[PBEsol+DMFT] tetragonal SnCo2Ti in P4/mmm, biaxially strained by +1% in the (001) plane: largest persistent d-electron local moment in the paramagnet = 0.474 Bohr magnetons, largest instantaneous d-shell magnetic moment = 1.604 Bohr magnetons, effective mass enhancement = 1.776
[PBEsol+DMFT] monoclinic NiTa2As in P2_1/m: largest persistent d-electron local moment in the paramagnet = 0.057 Bohr magnetons, largest instantaneous d-shell magnetic moment = 1.029 Bohr magnetons, effective mass enhancement = 1.093
[PBEsol+DMFT] orthorhombic PdZr2Si2 in Immm: largest persistent d-electron local moment in the paramagnet = 0.026 Bohr magnetons, largest instantaneous d-shell magnetic moment = 0.794 Bohr magnetons, effective mass enhancement = 1.006
[PBEsol+DMFT] monoclinic CrMgF5 in C2/c, using the MnCrF5 cell parameters: largest persistent d-electron local moment in the paramagnet = 2.946 Bohr magnetons, largest instantaneous d-shell magnetic moment = 3.023 Bohr magnetons